PET-MAD-S 1.6 (machine-learned potential) gives CHfN$_2$Ti$_2$ in Imm2 (-0.5% uniaxial deformation along [100]) a cell volume per atom of 10.5 Å^3/atom. MACE-MPA-0 (machine-learned potential) predicts that AuO$_3$Y in R32 has a cell volume per atom of 14.4 Å^3/atom. PET-OMat-S (machine-learned potential) gives GeIr$_3$LaSi in P6$_3$/mmc a formation enthalpy of -0.79 eV/atom. PBE gives yttrium orthotantalate (YTaO$_4$) in P$\bar{4}$m2 (remark: doubtful) a conduction-band effective mass of 0.66 m0. PBE+D3(BJ) predicts that HfMoS$_4$ in P$\bar{6}$m2 (-0.5% (0001) biaxial strain) has a cell volume per atom of 19.0 Å^3/atom. PET-MAD-S 1.6 (machine-learned potential) predicts that Cd$_{10}$SSe$_8$Te in Cm has a minimum optical phonon frequency ω$_{min}$ at the Γ point (imaginary modes negative) of 29.53 cm^-1. PBE gives anti-CdI2-type ditantalum carbide (pressurized to 15 GPa) a (V − V$_0$)/V$_0$ of -5.055 %. LDA gives WNi in P4/mmm (+1.6% biaxial strain in the (001) plane) a calculated band gap of 0.00 eV. r²SCAN predicts that AlB2-type YB2 in P6/mmm has a c$_{13}$ of 78.70 GPa, a c$_{33}$ of 353.7 GPa, a c$_{44}$ of 167.1 GPa, a Poisson's ratio ν$_H$ in the Hill approximation of 0.141, an aggregate compressional wave velocity V$_P$ of 8.658 km s⁻¹ and an isotropic aggregate V$_S$ of 5.595 km s⁻¹. r²SCAN gives MoNbNi$_6$ in P$\bar{6}$m2 a D(E) averaged from about 0.2 eV below to about 0.2 eV above E$_F$ of 0.659 states/eV per atom. PBE gives GeO$_6$Si$_2$ in C222 (+1.6% strain along [100], no Poisson relaxation) an average nearest-neighbor distance of 1.644 angstrom, a minimum first-shell distance around Si of 1.630 angstrom and a largest Si–ligand distance in the first coordination shell of 1.632 angstrom. SevenNet-l3i5 (machine-learned potential) gives GeRuSi$_3$W in P4mm a c$_{44}$ of 71.19 GPa.